Simulation summary

compound	case	method	remark	infrared intensity (per cell, field normal to the surface) [km/mol]
α-cristobalite SiO2(101) with 4.9 single silanols per nm²	band of the scissor of NH2 bonded to Hf (one mode per cell) at the reacting site after the step O-HfI3* + NH3 → O-HfI2(NH2)* + HI (earlier: HfI4 binds at O-H and loses I as HI), 1.6 nm² cell	DFT (PBEsol)	not checked against measurements; another conformer than in r2SCAN+rVV10; the product may have lower forms	6.7